First-principles data

* CBrN [Pmmn], on the lattice of CIN: DD-r2SCANH calculated bandgap 9.20 eV
* ScTeCl, two-dimensional crystal: WC calculated bandgap 1.03 eV